First-principles data

clean TiN(100) slab, C atom (bonded to 3 H and Al, and to Ti of the surface; one of 2 alike) of intact adsorbed AlMe3, surface concentration Γ = 0.86 nm⁻² / r2SCAN+rVV10 / length of the shortest carbon–hydrogen bond: 1.09 Å / longest C-H bond distance: 1.10 Å / C-Al bond distance: 2.02 Å / distance from adsorbate C to the bonded surface Ti atom: 2.62 Å / height h above the top non-H atom of the adsorbate-free slab: 2.5 Å